Simulation summary

rev-vdW-DF2 run on SiH2I2 on Si-terminated Mo3Si(110) with 7.4 Br atoms per nm² preadsorbed, slab area 1.35 × 10⁻¹⁴ cm² per cell (remark: this method missed its lab check on clean surfaces) finished: adsorption energy (negative if bound) = -0.41 eV
RPBE//rev-vdW-DF2 run on MoO2(acac)2 on Mo(110) bearing 9.1 O per square nanometre, 1.75 nm² cell, acac: acetylacetonate (remark: the same calculation in rev-vdW-DF2 missed its lab check on clean surfaces) finished: adsorption energy (negative if bound) = -1.32 eV
optB88-vdW//rev-vdW-DF2 run on RhCl3(ads) on H-precovered Rh(111) with an H areal density of 11.9 × 10^14 cm⁻², slab area 1.01 × 10⁻¹⁴ cm² per cell (remark: the same calculation in rev-vdW-DF2 missed its lab check on clean surfaces) finished: adsorption energy (negative if bound) = -3.74 eV
rev-vdW-DF2//r2SCAN+rVV10 run on SiH3(NMe2) adsorbed on bare tetragonal SrTiO3(001), TiO2-ended, coverage 0.83 per nm², intact (remark: not checked against measurements; the real surface's reconstruction is left out) finished: adsorption energy (negative if bound) = -1.94 eV
rev-vdW-DF2 run on Ir(hfac)(CO)2 adsorbed on Ir(211) precovered with 5.5 CH3 per nm², 1.82 nm² cell, hfac: hexafluoroacetylacetonate (remark: this method missed its lab check on clean surfaces) finished: adsorption energy (negative if bound) = -2.65 eV
rev-vdW-DF2 run on NH3 adsorbate on Ru(10-15) precovered with acetylacetonate (acac) at an areal density of 1.8 nm⁻², 1.69 nm² cell, acac: acetylacetonate (remark: this method missed its lab check on clean surfaces) finished: adsorption energy (negative if bound) = -1.68 eV
rev-vdW-DF2 run on AlI3 adsorbed on Al/Cu-terminated η2-CuAl(001) (axes b < c < a) (remark: this method missed its lab check) finished: adsorption energy (negative if bound) = -2.52 eV, formation energy (against Al(s), HI(g) and H2(g)) = -5.23 eV
rev-vdW-DF2 run on Si2Cl6 on CoSi(100) with mixed Co/Si termination and an iPr-amd precoverage of 1.3 per nm², 1.56 nm² cell, iPr-amd: N,N'-diisopropylacetamidinate (remark: this method missed its lab check on clean surfaces) finished: adsorption energy (negative if bound) = -1.35 eV
RPBE//rev-vdW-DF2 run on NiCl2 adsorbate on delta-Ni2Si(100) indexed with b < a < c, Ni termination, precovered with N(CH3)2 at 3.8 nm⁻², slab area 1.05 × 10⁻¹⁴ cm² per cell (remark: the same calculation in rev-vdW-DF2 missed its lab check on clean surfaces; the surface itself rearranges; the layer rearranges into a higher form than its reference, and a lower one may exist) finished: adsorption energy (negative if bound) = -1.10 eV, change in adsorption energy from the clean surface (positive if weaker) = 1.65 eV
ωB97M-V//r2SCAN+rVV10 run on BF3 on an initially clean (10-10) surface of GaN, molecular adsorption, coverage 1.01 nm⁻² (remark: not checked against measurements; partly dissociated, with a bond stretched by over 18%) finished: adsorption energy (negative if bound) = -2.18 eV
optB88-vdW//rev-vdW-DF2 run on Ni(Me-amd)2 adsorbed on Al/Ni-terminated NiAl(110) precovered with 1.8 CH3CH(CH2)CH3 per nm², 1.64 nm² cell, Me-amd: N,N'-dimethylacetamidinate (remark: the same calculation in rev-vdW-DF2 missed its lab check on clean surfaces) finished: adsorption energy (negative if bound) = -3.86 eV, change in adsorption energy from the clean surface (positive if weaker) = -0.35 eV
rev-vdW-DF2 run on Mo((CH3)3CN)2(N(CH3)2)2 adsorbed on Si-terminated tetragonal MoSi2(112) precovered with 1.8 (CH3)3CN per nm², slab area 1.65 × 10⁻¹⁴ cm² per cell (remark: this method missed its lab check on clean surfaces; the surface itself rearranges) finished: adsorption energy (negative if bound) = -1.49 eV, change in adsorption energy from the clean surface (positive if weaker) = 1.59 eV